At the HSE06 level, Pd9AuSn2 in P4/mmm shows a D(E) averaged from about 0.4 eV below to about 0.4 eV above E$_F$ of 0.503 states/eV per atom.

At the r2SCAN level, Fe replacing Ru in AsGeRu$_2$Sr in I4mm (1 in 10) shows a D(E) averaged from about 0.4 eV below to about 0.4 eV above E$_F$ of 0.508 states/eV per atom.

At the HISS level, Al$_4$Cu$_4$Ta$_3$W in Cm shows a D(E) averaged from about 0.4 eV below to about 0.4 eV above E$_F$ of 0.264 states/eV per atom.

According to TPSS, Ge$_3$PdPt$_7$Si$_5$ in Pm has a D(E) averaged from about 0.4 eV below to about 0.4 eV above E$_F$ of 0.268 states/eV per atom.

According to rev-vdW-DF2, a neutral Mg-on-Zn antisite in Ba$_3$Mg$_4$Zn$_4$ in I$\bar{4}$2m (33-atom cell) has a D(E) averaged from about 0.4 eV below to about 0.4 eV above E$_F$ of 0.774 states/eV per atom.

According to r2SCAN, Cl replacing S (site 2 of 2) in Hf$_2$S$_4$Se$_2$Ta in P$\bar{3}$m1 (1 in 16) has a D(E) averaged from about 0.4 eV below to about 0.4 eV above E$_F$ of 0.321 states/eV per atom.

At the LDA level, Tl replacing In in Ga$_2$InY$_5$ in Fmmm (1 in 4) shows a D(E) averaged from about 0.4 eV below to about 0.4 eV above E$_F$ of 1.077 states/eV per atom.

According to r2SCAN, N$_2$SZr$_3$ in P6$_3$/mmc has a D(E) averaged from about 0.4 eV below to about 0.4 eV above E$_F$ of 0.291 states/eV per atom.

At the SCAN+rVV10 level, a neutral Mn-on-vanadium antisite in Al$_2$Ir$_2$Mn$_2$TaV in P$\bar{4}$m2 (32-atom cell) shows a D(E) averaged from about 0.4 eV below to about 0.4 eV above E$_F$ of 0.161 states/eV per atom, a spin polarisation near the Fermi level of 61.08 %, a total magnetization of the cell of 1.991 Bohr magnetons and a largest local spin magnetic moment μ$_{spin}$ of 3.157 Bohr magnetons.

According to LDA, Ta replacing Zr in Mo$_2$Zr Laves phase (1 in 8) has a D(E) averaged from about 0.4 eV below to about 0.4 eV above E$_F$ of 0.642 states/eV per atom.

According to r2SCAN, Co$_4$Cu$_3$O$_8$Pt in R$\bar{3}$m (remark: doubtful) has a D(E) averaged from about 0.4 eV below to about 0.4 eV above E$_F$ of 0.214 states/eV per atom.

At the PBEsol+D3(BJ) level, Sb replacing Sn in SeSnTe in Pnma (1 in 8) shows a D(E) averaged from about 0.4 eV below to about 0.4 eV above E$_F$ of 0.312 states/eV per atom.

According to TASK, Fe substituting for Si in Hf5Si3 in P63/mcm (8.33% Fe) has a D(E) averaged from about 0.4 eV below to about 0.4 eV above E$_F$ of 0.450 states/eV per atom, a spin polarisation near the Fermi level of -5.62 %, a total magnetization of the cell of 2.812 Bohr magnetons and a largest local spin magnetic moment μ$_{spin}$ of 2.803 Bohr magnetons.

At the optB88-vdW level, Si replacing Nb in L12 NbRu$_3$ (25% Si) shows a D(E) averaged from about 0.4 eV below to about 0.4 eV above E$_F$ of 1.054 states/eV per atom.

According to PBEsol, Hg replacing Al in AlPdPt$_2$ in P4/mbm (1 in 8) has a D(E) averaged from about 0.4 eV below to about 0.4 eV above E$_F$ of 0.602 states/eV per atom.

At the HISS level, Ag substituting for Pd (next to 12 Cu) in Pd3Cu7 in P-1 (1 in 9) shows a D(E) averaged from about 0.4 eV below to about 0.4 eV above E$_F$ of 0.202 states/eV per atom.

At the BEEF-vdW level, Co substituting for Rh (site 2 of 2) in NbRh in Pmma (1 in 12) shows a D(E) averaged from about 0.4 eV below to about 0.4 eV above E$_F$ of 0.938 states/eV per atom.

At the PBEsol level, Mn replacing Hf in rock-salt HfN in Fm$\bar{3}$m (3.7% Mn) (remark: doubtful) shows a D(E) averaged from about 0.4 eV below to about 0.4 eV above E$_F$ of 0.275 states/eV per atom, a total magnetization of the cell of 3.744 Bohr magnetons and a largest local spin magnetic moment μ$_{spin}$ of 3.690 Bohr magnetons.

At the v2-sregTM level, AgAu$_2$Sn$_4$ in R$\bar{3}$m shows a D(E) averaged from about 0.4 eV below to about 0.4 eV above E$_F$ of 0.408 states/eV per atom.

According to HSE06, Zn substituting for Ti in TiAl2 in I41/amd (1 in 8) has a D(E) averaged from about 0.4 eV below to about 0.4 eV above E$_F$ of 0.334 states/eV per atom.

According to MS-B86bl, Ga$_9$Ni$_2$Sr in P6/mmm has a D(E) averaged from about 0.4 eV below to about 0.4 eV above E$_F$ of 0.335 states/eV per atom.

At the HSE06 level, a neutral vacancy on the Si sublattice (site 1 of 3) in NiPt$_9$Si$_5$ in I$\bar{4}$m2 (30-atom cell) shows a D(E) averaged from about 0.4 eV below to about 0.4 eV above E$_F$ of 0.235 states/eV per atom.

At the r2SCAN level, Al$_3$Au$_2$Hf$_2$IrZr in Amm2 shows a D(E) averaged from about 0.4 eV below to about 0.4 eV above E$_F$ of 0.484 states/eV per atom.

At the PBEsol level, Ca$_2$HfIr$_3$ in P6$_3$/mmc shows a D(E) averaged from about 0.4 eV below to about 0.4 eV above E$_F$ of 0.657 states/eV per atom.